First-principles data

Crystal; Symmetry; System; Functional; Result
BaAuZn; C2/m; -; DFT (r2SCAN); "ε_2 at 0.5 eV excluding the intraband (Drude) term 65; ε_2 at 0.75 eV excluding the intraband (Drude) term 45; ε_2 at 1 eV excluding the intraband (Drude) term 31; ε_2 at 1.25 eV excluding the intraband (Drude) term 26; ε_2 at 1.5 eV excluding the intraband (Drude) term 18; ε_2 at 2 eV excluding the intraband (Drude) term 12"
KCdZnBr₅; C2/c; -; r2SCAN+rVV10 shifted to the HSE06 gap; "direct absorption onset at α = 1 μm⁻¹ 4.01 eV; theoretical absorption onset relative to the band gap 0.14 eV; direct absorption onset at α = 10 μm⁻¹ 4.59 eV; direct absorption coefficient at 589 nm 0.00 per μm; ideal solar conversion efficiency of a 0.5 micron thick PV cell without phonon-assisted absorption 0.0 %"
Sr₂LaCoMnO₇; Cm; -; r2SCAN+U; "44 component of the elastic stiffness tensor in Voigt notation 84.5 GPa; 55 component of the elastic stiffness tensor in Voigt notation 84.9 GPa; 66 component of the elastic stiffness tensor in Voigt notation 81.5 GPa; 15 component of the elastic stiffness tensor in Voigt notation 1.4 GPa; 25 component of the elastic stiffness tensor in Voigt notation -0.6 GPa; 35 component of the elastic stiffness tensor in Voigt notation -0.1 GPa"
BaRh₁₂B₆; R3̄m; -; DFT (r2SCAN); "ε_2 at 0.5 eV excluding the intraband (Drude) term 94; ε_2 at 0.75 eV excluding the intraband (Drude) term 56; ε_2 at 1 eV excluding the intraband (Drude) term 39; ε_2 at 1.25 eV excluding the intraband (Drude) term 30; ε_2 at 1.5 eV excluding the intraband (Drude) term 28; ε_2 at 2 eV excluding the intraband (Drude) term 21"
La2IrPt3Sn4; P-4m2; -; DFT (r2SCAN); E_form -0.89 eV/atom
GdScO3; R-3; 155Gd Mössbauer spectrum; DFT (r2SCAN); "δ(Gd) relative to the SmPd₃ source 0.46 mm/s; Gd quadrupole coupling constant 5.18 mm/s; electric field gradient (EFG) V_zz at gadolinium nuclei 11.8 ×10²¹ V/m²; (V_xx − V_yy)/V_zz at the Gd site 0.00"
CoPdO4; P21/c; -; hybrid DFT (HSE06); theoretical band gap E_g 0.45 eV
CaLaMnMoO6; Pc; -; r2SCAN+U; "44 component of the elastic stiffness tensor in Voigt notation 78.7 GPa; 55 component of the elastic stiffness tensor in Voigt notation 64.3 GPa; 66 component of the elastic stiffness tensor in Voigt notation 58.7 GPa; 15 component of the elastic stiffness tensor in Voigt notation 9.4 GPa; 25 component of the elastic stiffness tensor in Voigt notation -4.1 GPa; 35 component of the elastic stiffness tensor in Voigt notation 6.8 GPa"